We ran r2SCAN+rVV10 on a free-standing (110) film of 8 cation layers cut from monoclinic (P21/c) Hf0.5Zr0.5O2 (Hf and Zr in alternate planes, with 1 H2O taken up on each face per 38 Å² cell) (remark: not checked against measurements; sensitive to the arrangement of H) and found that its mean bond length in cation plane 1 from the higher-E_vac surface is 2.090 angstrom, its mean bond length in cation plane 2 from the higher-E_vac surface is 2.134 angstrom, its mean bond length in cation plane 3 from the higher-E_vac surface is 2.128 angstrom, its mean bond length in cation plane 4 from the higher-E_vac surface is 2.132 angstrom, its mean bond length in cation plane 5 from the higher-E_vac surface is 2.132 angstrom and its mean bond length in cation plane 6 from the higher-E_vac surface is 2.128 angstrom.
When a free-standing (-111) film of 5 cation layers cut from monoclinic (P21/c) HfO2 (with 5 H2O taken up on each face per 44 Å² cell) is calculated with r2SCAN+rVV10 (remark: not checked against measurements), the layer-averaged bond length for cation layer 1 (layer 1 outermost, both faces averaged) is 2.134 angstrom, the layer-averaged bond length for cation layer 2 (layer 1 outermost, both faces averaged) is 2.125 angstrom and the layer-averaged bond length for cation layer 3 (layer 1 outermost, both faces averaged) is 2.125 angstrom.
We ran r2SCAN+rVV10 on an M-phase (P21/c) ZrO2 (011) film with 8 layers of metal ions and vacuum on both sides (2×1 surface cell, no adsorbates) (remark: not checked against measurements) and found that its layer-averaged bond length for cation layer 1 (layer 1 outermost, both faces averaged) is 2.078 angstrom, its layer-averaged bond length for cation layer 2 (layer 1 outermost, both faces averaged) is 2.138 angstrom, its layer-averaged bond length for cation layer 3 (layer 1 outermost, both faces averaged) is 2.141 angstrom and its layer-averaged bond length for cation layer 4 (layer 1 outermost, both faces averaged) is 2.145 angstrom.